crystal  symmetry  case  theory  electronic DOS in a window of about ±0.4 eV centered on the Fermi energy [states/eV per atom]
Hf3MnSn2Zr3  P-62m  As(Sn), 25% As  r2SCAN  0.927
In5IrZr  P4/mmm  neutral v(Zr), 28-atom cell  r2SCAN+SOC  0.339